Simulation summary

Formula & System & Method & Remark & C_Q(⁶⁷Zn) [MHz] & EFG asymmetry parameter η \\
\hline
amorphous InGaZnO4 & Zn atom (bonded to 4 O; 3.34 Å from the defect) at interstitial H (charge -1; as a hydroxyl; nearest metals Ga at 2.2 Å, Zn at 2.3 Å, Ga at 2.7 Å, Ga at 2.7 Å and In at 3.0 Å) & r2SCAN & such values missed their lab check; a learned potential made the glass; metals trap two of the electrons, and in HSE06 such forms are almost never as stable as charge +1 & -15.3 & 0.27 \\